Computed values

Task: estimate the r²SCAN+rVV10 result for I4/mmm ZrH2(101) on P63/mmc BaNiO3(10-10) (remark: this method failed a lab check: work of separation).
Answer: work of separation 2.97 J/m²

Q: What does r²SCAN+rVV10 with HSE06 band edges give for CoSi2 (110)/NaAlF4 (010), fit 2 (remark: this method failed a lab check: a barrier's change between two metals on one substrate)?
A: The electron barrier is 4.30 eV and the hole barrier is 4.99 eV.

Task: estimate the r²SCAN+rVV10 result for P42/mnm MgH2(110) on I-42d CuInSe2(101).
Answer: work of separation 0.800 J/m², shortest distance across 1.65 Å and interface dipole -0.563 eV

Q: What does r²SCAN+rVV10 give for a film of Ta (110) on SrHfO3 (010), fit 3 (remark: this method failed a lab check: work of separation)?
A: The work of separation is 1.93 J/m².